First-principles data

## β-Si3N4(0001) with 6.0 OH and 6.0 NH per nm², surface N atom (bonded to H and 2 Si; accepting an H bond from O, donating an H bond to O; 1.4 Å below the surface's top heavy atom; one of 9 alike)
HSE06 ΔSCF on r2SCAN+rVV10 geometries results
remark: its lab check passed, but had no case like this; the surface is metastable, as it has a lower form
N 1s core-electron binding energy (CEBE) relative to vacuum after calibration to a single measured line: 403.66 eV
N 1s binding energy shift relative to the substrate peak: 0.76 eV

## a-SiO2 with OH coverage of 4.1 nm⁻², N atom (in C5H9N2, which has no bond to the surface; bonded to 3 C; one of 2 alike) of reacted 1,3-dimethylimidazol-2-ylidene (turned into C5H9N2 (with H from the slab, with no bond to the surface)), θ = 0.69 nm⁻²
PBEsol ΔSCF on r2SCAN+rVV10 geometries results
remark: its lab check passed, but had no case like this; one small patch, and a learned potential made the glass; the surface is metastable, as it has a lower form; other products may be lower
N 1s core-level binding energy (CLBE, from the surface's pre-adsorption vacuum level, aligned to one measured peak): 407.69 eV